C in Fd-3m, Hg on C's site, charge -1, spin 1/2, about C3v symmetry, nucleus: Hg with 4 C at 1.92 to 1.96 Å, part of the defect, 1.96 Å from the atom with the most spin by DD-PBE0 on HSE06 geometries -> net spin on the atom (in its Voronoi cell) 0.157 electrons
isolated slab with 6 metal-atom layers built from bulk non-polar Pbcn ZrO2 in the (100) orientation, indexed on a 5.0 × 5.6 × 5.2 Å cell, with 1 × (O replaced by NH) on each face per 29 Å² cell by one-shot HSE06 on r2SCAN+rVV10 orbitals and geometries (remark: this method missed its lab check; the Pbcn crystal isn't quite a minimum; it may have no barrier to the lower form; sensitive to the arrangement of H; only metastable; the k-mesh can miss a band edge) -> ionisation energy (from the bulk band edge, mean of both faces) 7.47 eV
low-density amorphous InGaZnO4 (5.24 g/cm³), O atom (neighbours In at 2.12 Å (which has 4 O), In at 2.15 Å (5 O), Zn at 2.15 Å (4 O); 2.22 Å from the defect) at an O vacancy (charge +2; the missing O was bonded to 1 In, 1 Ga and 1 Zn; nearest metals In at 1.8 Å, Zn at 2.1 Å, Ga at 2.5 Å, Zn at 2.8 Å and Zn at 3.1 Å) by r2SCAN with a full core hole (remark: such values missed their lab check; a learned potential made the glass; includes a lasting rearrangement of the glass) -> shift of the onset of the O K-edge absorption (relative to the same atom without the defect) -1.02 eV, shift of the centroid of the O K-edge absorption (relative to the same atom without the defect) -0.65 eV
bare Cu(111), reaction Cl* + SiH3* → SiH3Cl (ligand's removal by a reducing agent's fragment; following SiH3Cl → SiH3* + Cl*; the grafted Si is bonded to three Cu of the surface), 0.88 nm² cell by rev-vdW-DF2//r2SCAN+rVV10 (remark: not checked against measurements; a higher saddle may lie on the way; a lower path may exist) -> overall barrier (largest rise from any state to a later one, desorption included) 0.89 eV